compound & system & method & remark & C_Q(⁷¹Ga) [MHz] \\
\hline
low-density non-crystalline InGaZnO$_{4}$ (mass density 5.24 g/cm³) & Ga atom (bonded to 4 O; 3.94 Å from the defect) at interstitial H (charge -1; as H on metal; nearest metals In at 1.8 Å, In at 2.9 Å, Zn at 3.3 Å, In at 3.4 Å and Zn at 3.5 Å) & LAK on r2SCAN geometries & such values missed their lab check; a learned potential made the glass; usually not the lowest form at this charge & 14.5 \\